Within DFT (PBEsol), Pb3SeSTe [C2/c] is found to have a Pb₃S₂Te–Pb₃Se₂Te mixing energy (Immm endmembers as reference) of 2.189 meV atom⁻¹.